DFT results

Q: What does r2SCAN give for γ-lithium aluminate?
A: The high-frequency dielectric constant ε_∞ (r2SCAN) is 2.61.

Q: What does r²SCAN+U give for vanadium pentoxide (P21/c)?
A: The G is 25 GPa and the Young's modulus is 59 GPa.

Q: What does r2SCAN give for ε-nickel nitride?
A: The bulk modulus K is 222 GPa.

Q: What does linear response in r²SCAN give for Zr8N9 (P-31m) (spin-orbit: if heavy)?
A: The λ is 0.62.

Task: estimate the r²SCAN+U result for CaCo5O10 (C2/c).
Answer: bulk modulus K 68 GPa

Task: estimate the HSE06 result for HgBe4TeSe3 (P3m1).
Answer: theoretical energy gap 0.52 eV

Q: What does r²SCAN+rVV10 give for the (110) facet of (C2H6)(CH4)(HCl)2(PCl2F) (P-1)?
A: The surface energy σ is 0.09 J/m^2.

Q: What does r2SCAN give for the (010) facet of BeB2CN4 (Pmn21)?
A: The surface energy σ is 1.74 J/m^2.

Q: What does r2SCAN give for CoAlSi (Aea2)?
A: The ΔE_f is -0.38 eV/atom.

Task: estimate the HSE06 result for AcAlO3 (Pm-3m).
Answer: magnetic moment 0.00 μB/atom

Task: estimate the r2SCAN result for the (21-30) surface of SrNiH3 (P63/mmc) (no spin).
Answer: WF 2.45 eV

Q: What does r²SCAN0 give for cesium aluminate (I4/mmm)?
A: The magnetic moment is 0.00 μB/atom.